DFT (PBEsol) gives Al on the Si site at the (101) twin boundary in MnP-type NiSi (one impurity atom per 1.01 nm²) (remark: not checked against measurements; the fracture surfaces are metastable) a Rice-Wang change in the work of separation per solute atom (negative if embrittling) (solute at its most stable site on either fracture surface) of 0.09 eV.
DFT (PBEsol) gives Sr-deficient perovskite SrTiO3 with 1 Sr-site vacancy and 2 Sr-site Gd per 8 f.u. (lowest arrangement found, stress-free, space group Pmm2, pseudocubic axes a ≤ b ≤ c, single domain at 0 K and fixed strain) (remark: the same calculation in r2SCAN+rVV10 missed its lab check; the cell is polar, so this may be a frozen ferroelectric's response; omits the quantum motion that keeps real SrTiO3 non-polar) a mean static permittivity of 67.1, a static permittivity along a of 85.4, a static permittivity along b of 91.0 and a static permittivity along c of 24.8.
r2SCAN meta-GGA predicts that the Zr vacancy (V_Zr) in m-ZrO2 (net spin moment: 0 μB for charge -2, 1 μB for charge -3, metastable defect configuration for charge -3) (remark: one charge is never the lowest (negative U); one vibration describes it poorly; from an extrapolated curve; such barriers missed their lab check, and real ones can be far lower) has a Marcus capture barrier (electron capture at charge -2) of 0.02 eV.
ωB97X-D3(BJ) gives the product-side complex on the gas-phase abstraction pathway from RuCl2(CO)3 + H to RuCl(CO)3 + HCl (2S+1 = 2) a Ru-Cl distance (bond that the reaction breaks) of 2.74 Å, a Ru-Cl Mayer bond order (bond that the reaction breaks) of 0.33, a H-Cl distance (bond that the reaction forms) of 1.31 Å and a H-Cl Mayer bond order (bond that the reaction forms) of 0.87.
r2SCAN meta-GGA gives the vacancy–C complex (V_Si–C_Si) in β-Si3N4 in P63/m (charge -4, C1 symmetry, local vibrational mode: the highest of 2 found about its light atoms, mainly a stretch of N-C) (remark: the structure may be metastable in r2SCAN; further local modes may be missing) a share of the mode's kinetic energy (on an N 1.25 Å from the defect's C) of 0.51, a share of the mode's kinetic energy (on the defect's C) of 0.47 and an angle of the motion from the c axis (for the defect's C) of 76 degrees.
RPBE//rev-vdW-DF2 gives the reaction SiClF* → SiF* + Cl* on Si-terminated MnP-type RhSi(011) (axes b < a < c) (remark: not checked against measurements) a reaction energy (each species adsorbed separately) of -0.17 eV.
RPBE on r²SCAN geometries gives B substituting for Ta in amorphous Ta2N (mean of the per-site values) (remark: not checked against measurements; a learned potential made the glass; some hops don't start from their lowest state; sites were chosen for an easy hop of the host's atom) a barrier to hop into a neighbouring Ta vacancy of 0.44 eV.
CCSD(T)//PBE0-D3(BJ) predicts that the gas-phase reaction SiF2I2 → SiF2 + I2 (remark: the same calculation in ωB97M-V missed its lab check on main-group barriers) has an activation enthalpy at 298 K (one step) of 341.5 kJ/mol.
r2SCAN meta-GGA gives Ga0.75Sc0.25N in the NaCl (B1) structure containing 50% aluminum on the metal sites (no applied stress, one SQS realization with cell contents Al24Sc12Ga12N48) a lattice constant a of 4.218 Å.
HSE06 (partly with r²SCAN force constants) + T-matrix and Boltzmann transport gives a C-on-O substitution (C_O) in corundum (Al2O3) (q = +4, C relaxed off-site to a vacancy–interstitial-like geometry, no electron–phonon scattering, defect density 1e20 cm⁻³) (remark: the same calculation in r2SCAN missed its lab check on dopants that give free carriers) a mean phonon-defect scattering rate from the mass change alone (2 THz) of 0.0015 ns⁻¹, a mean phonon-defect scattering rate from the mass change alone (3 THz) of 0.0075 ns⁻¹, a mean phonon-defect scattering rate from the mass change alone (4 THz) of 0.023 ns⁻¹, a mean phonon-defect scattering rate from the mass change alone (6 THz) of 0.12 ns⁻¹, a mean phonon-defect scattering rate from the mass change alone (8 THz) of 0.26 ns⁻¹ and a mean phonon-defect scattering rate from the mass change alone (12 THz) of 5.7 ns⁻¹.
ωB97X-D3(BJ) predicts that gaseous Ru(C4H6)⁺ (doublet, cation of: (butadiene)ruthenium) has a shortest Ru-C distance (center to ligand) of 2.081 Å and a longest Ru-C distance (center to ligand) of 2.095 Å.
ωB97X-D3(BJ) gives gaseous Ga(SiH3)3 (name: tris(silyl)gallium) a Hirshfeld charge on the Ga atom of 0.24 e and a Hirshfeld charge on each silyl ligand of -0.08 e.
optB88-vdW//rev-vdW-DF2 predicts that the reaction C2H2* → 2 CH* on Rh(111) (remark: not checked against measurements) has a reaction energy (each species adsorbed separately) of -0.40 eV.
optB88-vdW//rev-vdW-DF2 predicts that the reaction Al3Sc(s) + Al(CH3)3(g) → Al4C3(s) + ScH2(s) + 7/2 H2(g) (remark: this method missed its lab check, putting depositions too far uphill) has an electronic reaction energy of -0.97 eV, a reaction free energy with each gas at 1 bar (200 °C) of -2.43 eV, a reaction free energy with each gas at 1 bar (300 °C) of -2.57 eV and a reaction free energy with each gas at 1 bar (400 °C) of -2.72 eV.
B3LYP-D4/C-PCM with no outer waters predicts that the aqueous species PtCl(OH)4(H2O)⁻ (octahedral, spin multiplicity 1) has a O-H bond length of the most positive H of 0.976 Å, a zero-point energy of 210.1 kJ/mol and a coordination number of Pt of 6.
r2SCAN meta-GGA predicts that the polar o-phase of ZrO2 (space group Pca2_1) doped with V at 12.5% of cation sites and charge-balanced by vacancies on 3.12% of cation sites (no applied stress, one SQS realization with cell contents Zr27V4O64) (remark: not checked against measurements; uncertain, as one strain is very soft) has a Hill bulk modulus of 155 GPa and a Hill shear modulus of 71 GPa.